Calculated properties

| formula | space group | case | theory | remark | result |
|---|---|---|---|---|---|
| wurtzite AlN | P63mc | Ge on N's site, charge 0, spin 1/2, about C1 symmetry, nucleus: Al with 3 N at 1.87 to 1.89 Å and 1 Ge at 2.24 Å, 2.24 Å from the atom with the most spin | DD-PBE0 on HSE06 geometries | - | quadrupole coupling eQVzz/h of ²⁷Al 1.76 MHz; net spin on the atom (in its Voronoi cell) 0.018 electrons |
| amorphous-phase In2O3 | - | O atom (bonded to 4 In; 3.57 Å from the defect) at an O vacancy (charge +2; the missing O was bonded to 4 In; nearest metals In at 1.9 Å, In at 2.3 Å, In at 2.6 Å, In at 2.8 Å and In at 3.0 Å) | r²SCAN | such values missed their lab check; a learned potential made the glass | quadrupole coupling C_Q of ¹⁷O 2.45 MHz; field-gradient asymmetry η 0.32 |
| gas-phase dissociation InCl(NMe2)2 → In(NMe2)2 + Cl | - | - | B2GP-PLYP-D3(BJ)//ωB97X-D3(BJ) | not checked against measurements | bond dissociation energy at 0 K 3.98 eV |
| AlI adsorbed on Al/Ni-terminated NiAl(110) | - | - | rev-vdW-DF2 | - | shortest bond from adsorbate Al to surface Ni 2.35 Å; shortest bond from adsorbate Al to surface Al 2.79 Å; Al-I bond length within the adsorbate 2.48 Å |